orthorhombic NbMoSe4 [Pmmn], two-dimensional crystal, 1 monolayer by PBE+D3(BJ) => cleaving energy 0.6 J/m²
monoclinic W2MoS3Se3 [Cm], two-dimensional crystal, 1 monolayer by PBE+D3(BJ) => cleaving energy 0.5 J/m²
monoclinic ordered Bi2S1.5Te1.5 [C2/m], two-dimensional crystal, 1 monolayer by DFT (LDA) => cleaving energy 0.2 J/m²
VSe2 [P-3m1], sheet, 2 layers by rev-vdW-DF2 => cleaving energy 0.4 J/m²
WMoTe4 [Cm], sheet, 3 layers by PBE+D3(BJ) => cleaving energy 0.6 J/m²
trigonal tungsten sulfoselenide [P-3m1], two-dimensional crystal, 5L by PBE+D3(BJ) => cleaving energy 0.6 J/m²
rhombohedral ordered In0.5Ga0.5Se0.5Te0.5 [R3m], two-dimensional crystal, 3L by PBE+D3(BJ) => cleaving energy 0.3 J/m²
monoclinic Hf3S4Se2 [C2/m], two-dimensional crystal, 1 monolayer by PET-OMAD-S+D3(BJ) (machine-learned potential) => cleaving energy 0.7 J/m²
monoclinic SnPtSe4 [C2/m], two-dimensional crystal, 1 monolayer by PBE+D3(BJ) => cleaving energy 0.4 J/m²
GaNbS2Se2 [Pm], sheet, 1 layer by PBE+D3(BJ) => cleaving energy 0.4 J/m²
rhombohedral SnHgS2 [R3m], two-dimensional crystal, 3L by rev-vdW-DF2 => cleaving energy 1.2 J/m²
Bi2Sb2Se3Te3 [Cm], sheet, 2 layers by SevenNet-l3i5+D3(BJ) (machine-learned potential) => cleaving energy 0.4 J/m²
rhombohedral Cr2F3Cl3 [R3], two-dimensional crystal, 2L by rev-vdW-DF2 => cleaving energy 0.2 J/m²
BN [Fmm2], sheet, 2 layers by rev-vdW-DF2 => cleaving energy 0.4 J/m²
trigonal GeSSe [P3m1], two-dimensional crystal, 3L by MACE-MPA-0+D3(BJ) (machine-learned potential) => cleaving energy 0.5 J/m²
WMoSe4 [Pmmn], sheet, 2 layers by optB88-vdW => cleaving energy 0.4 J/m²
orthorhombic ordered W0.5Mo0.5O3 [Pmn2_1], two-dimensional crystal, 1 monolayer by rev-vdW-DF2 => cleaving energy 0.3 J/m²
WMoS4 [Cm], sheet, 2 layers by r²SCAN+D3(BJ) => cleaving energy 0.5 J/m²
trigonal nickel gallium sulfide [P-3m1], two-dimensional crystal, 2L by rev-vdW-DF2 => cleaving energy 0.3 J/m²
trigonal platinum disulfide [P-3m1], two-dimensional crystal, 2L by DFT-PBE (remark: doubtful: it includes the strain energy of another functional's geometry) => cleaving energy -0.2 J/m²
1T-Nb2CS2 [P-3m1], sheet, 2 layers by PBE+D3(BJ) => cleaving energy 0.6 J/m²
2H-tin disulfide [P-3m1], two-dimensional crystal, 4L by optB88-vdW => cleaving energy 0.4 J/m²
monoclinic BiInTe3 [C2/m], two-dimensional crystal, 2L by SevenNet-0+D3(BJ) (machine-learned potential) => cleaving energy 0.5 J/m²
2H-tantalum disulfide, two-dimensional crystal, 3L by vdW-DF-cx => cleaving energy 0.5 J/m²
Janus SnSSe [P3m1], two-dimensional crystal, 1 monolayer by PBE+D3(BJ) => cleaving energy 0.3 J/m²
rhombohedral SnSb2Te4 [R-3m], two-dimensional crystal, 2L by DFT (LDA) => cleaving energy 0.3 J/m²
orthorhombic ScHO2 [Cmc2_1], two-dimensional crystal, 2L by r²SCAN+D3(BJ) => cleaving energy 0.9 J/m²
monoclinic ordered InSe0.5S0.5 [Cm], two-dimensional crystal, 1 monolayer by PBE+D3(BJ) => cleaving energy 0.3 J/m²
tetragonal germanium disulfide [P4_2/nmc], two-dimensional crystal, 2L by PBE+D3(BJ) => cleaving energy 0.3 J/m²
stibnite antimony trisulfide [Pnma], two-dimensional crystal, 3L by PET-OMAD-S+D3(BJ) (machine-learned potential) => cleaving energy 0.9 J/m²
tetragonal germanium monoxide [P4/nmm], two-dimensional crystal, 5L by rev-vdW-DF2 => cleaving energy 0.5 J/m²
Ge2SSe [Pmc21], sheet, 1 layer by LDA (VWN) (remark: doubtful: it includes the strain energy of another functional's geometry) => cleaving energy 0.4 J/m²